Task: estimate the rev-vdW-DF2//r2SCAN+rVV10 result for the reaction Cl* + H* → HCl(g) (recombinative desorption) at the two atoms of one dimer (Si-Cl and Ge-H) on otherwise bare Si0.75Ge0.25(001)-2×1 surface, biaxially strained by −1.0% to match the in-plane lattice of Si (2.36 nm² cell) (remark: r2SCAN+rVV10 missed its lab check on barriers; no saddle was found; one random arrangement of the alloy).
Answer: forward reaction barrier, E_a,fwd 2.11 eV and E_a,overall incl. desorption (largest energy increase from any state to a later one) 2.11 eV

Task: estimate the DD-r2SCAN result for the Ge_N defect in beta-Si3N4 in P63/m (on the N site with 3 Si neighbours at a mean 1.74 Å, net spin 1 μB at charge -2 and 0 μB at charge -3) (remark: it has rearranged away from the named sites; one charge is never the lowest (negative U); such barriers missed their lab check, and real ones can be far lower).
Answer: classical activation energy for electron capture at charge -2, from the CC diagram 0.04 eV and electron capture barrier from Marcus theory (initial charge state -2) 0.05 eV

Q: What does r2SCAN+rVV10 give for the reaction MoO2Cl2 → MoO2Cl* + Cl* at a full inhibitor layer of butylphosphonic acid (bound by BuPO3H2 + OH* → PC4H10O3* + H2O; 3.3 per nm²), less one molecule per cell, on amorphous HfO2 with 6.7 OH/nm² (1.19 nm² cell) (remark: one patch of a glass that a learned potential made)?
A: The reacting Mo-O distance at the transition state is 2.24 Å, the reacting Cl-Hf distance at the transition state is 3.15 Å and the reacting Mo-Cl distance at the transition state is 2.71 Å.

Task: estimate the PBEsol (partly with r2SCAN force constants) + T-matrix and Boltzmann transport result for the Bi_Si defect in 3C-SiC (charge +1, no free-carrier scattering, 1e20 defects/cm³) (remark: the same calculation in r2SCAN missed its lab check on dopants that give free carriers; from a small supercell, whose images affect the defect strongly).
Answer: average phonon-defect relaxation rate 1/τ at 2 THz, mass mismatch only 5.7 ns⁻¹, average phonon-defect relaxation rate 1/τ at 3 THz, mass mismatch only 110 ns⁻¹, average phonon-defect relaxation rate 1/τ at 4 THz, mass mismatch only 800 ns⁻¹, average phonon-defect relaxation rate 1/τ at 6 THz, mass mismatch only 100 ns⁻¹, average phonon-defect relaxation rate 1/τ at 8 THz, mass mismatch only 63 ns⁻¹ and average phonon-defect relaxation rate 1/τ at 12 THz, mass mismatch only 69 ns⁻¹